According to MS-PBEl, substitutional Cl on the N site in Y2NO (space group R-3m) (1 in every 7 substituted) (remark: doubtful: it includes the strain energy of another functional's geometry) has an energy of substitution of 3.06 eV.
According to HSE06, the (100) surface of Zr2Zn3 (space group Fdd2) (6.9 Å film) has a DOS within ~0.2 eV of E_F of 0.724 states/eV per atom.
According to r2SCAN, Ga8P3As2Sb3 (space group P3m1) has a cell parameter a of 4.064 angstrom and a unit cell dimension c of 26.84 angstrom.
According to PBEsol, Sr3SnTe4 (space group Pmm2) has a cell volume per atom of 35.2 A^3/atom.